DFT results

Crystal & Space group & Case & Theory & Remark & Result \\
\hline
spinel cadmium indate & - & Cu_In, 1 in 8 & PBEsol+SOC & - & total magnetization of the cell 1.997 μ_B; maximum atom-resolved spin moment 0.863 μ_B; largest magnitude of the atomic orbital moment μL 0.082 μ_B \\
K2HSBr & P21/m, No. 11 & Ba_K (7-fold site), 1 in 12 & HSE06 hybrid DFT & doubtful & total magnetization of the cell 0.500 μ_B; maximum atom-resolved spin moment 0.028 μ_B \\
3R-copper indium oxide & - & Mo_In, 1 in 7 & AM05 & - & total magnetization of the cell 2.926 μ_B; maximum atom-resolved spin moment 2.275 μ_B \\
stannite Cu2CdSnTe4 & - & Ir_Cd, 1 in 4 & GGA-PBEsol & doubtful: the moment doesn't fit the electron count, so bands are partly filled on this k-mesh & total magnetization of the cell 0.528 μ_B; maximum atom-resolved spin moment 0.127 μ_B \\